Computed values

MgCdSn$_{2}$As$_{4}$ in I$\bar{4}$, #82 was studied in r²SCAN + spin-orbit coupling (remark: The undoped crystal's own electrons and holes change the coefficient by 10 μV/K or more up to 10¹⁸ per cm³ at 600 K and up to 10¹⁹ at 900 K, and the second set's often at heavier doping and lower temperature too. Those values, of which some even have their sign reversed, hang on the gap, and on giving electrons and holes the same relaxation time. r2SCAN usually makes a gap too narrow. HSE06 gives these bands a gap of 0.80 eV), where its n$_{i}$(300 K) equals 1.2e+14 cm⁻³, its n$_{i}$(600 K) equals 5.7e+16 cm⁻³ and its n$_{i}$(900 K) equals 6.3e+17 cm⁻³.
BaCuTeF in P4/nmm, #129 was studied in r²SCAN + spin-orbit coupling (remark: The undoped crystal's own electrons and holes change the coefficient by 10 μV/K or more up to 10¹⁸ per cm³ at 900 K, and the second set's often at heavier doping and lower temperature too. Those values hang on the gap, and on giving electrons and holes the same relaxation time. r2SCAN usually makes a gap too narrow. HSE06 gives these bands a gap of 1.72 eV), where its n$_{i}$(600 K) equals 1.4e+15 cm⁻³ and its n$_{i}$(900 K) equals 8.6e+16 cm⁻³.